Computed values

- Rb2MgPa2Se6 (C2/m): r2SCAN+rVV10 formation energy -1.59 eV/atom
- CaMg2AsP (P3m1): r2SCAN formation energy -1.14 eV/atom
- LaMgSnBi (Pmmm): r2SCAN+rVV10 formation energy -0.61 eV/atom
- ordered Zn2In0.5Ga0.5 (F-43m): r2SCAN formation energy 0.12 eV/atom
- Hf2Ir3Al9 (Cmcm): r2SCAN formation energy -0.83 eV/atom
- Na5LaW4O16 (I4_1/a): r2SCAN formation energy -2.52 eV/atom
- Fe2Ga9 (P21/c): r2SCAN formation energy 0.00 eV/atom
- LiGeSbO5 (C2/c): r2SCAN formation energy -1.82 eV/atom
- PdSe (P4_2/mbc): r2SCAN formation energy -0.39 eV/atom
- RbInGa2Br8 (P-3): r2SCAN+rVV10 formation energy -1.11 eV/atom
- Sc8OS3 (R-3m): r2SCAN formation energy -1.50 eV/atom
- YMgInS4 (Imma): r2SCAN formation energy -1.59 eV/atom
- CoSb3(PO4)6 (P1): r2SCAN+U formation energy -2.10 eV/atom
- La5Ni2Ag (I4/mcm): r2SCAN formation energy -0.20 eV/atom
- Ca2VPt7P3 (I-4m2): r2SCAN formation energy -0.94 eV/atom
- Ba2Pd3ZnGa4 (P-4m2): r2SCAN formation energy -0.60 eV/atom
- Na2MgSn2S6 (C2/m): r2SCAN formation energy -1.02 eV/atom
- KTlAgI3 (P21/m): r2SCAN+rVV10 formation energy -0.87 eV/atom
- Ca3CuAu3 (C2/m): r2SCAN formation energy -0.69 eV/atom
- LaZrTaN3 (P2_1/m): r2SCAN formation energy -1.61 eV/atom
- C10H12MnN6O2Se2 (P2_1/c): r2SCAN+rVV10 formation energy -0.17 eV/atom
- Sr7CaCo4Fe4O24 (R3m): r2SCAN+U formation energy -2.04 eV/atom
- Fe6Ga (R-3m): r2SCAN formation energy -0.07 eV/atom
- Co3NiP4 (Pm): r2SCAN formation energy -0.46 eV/atom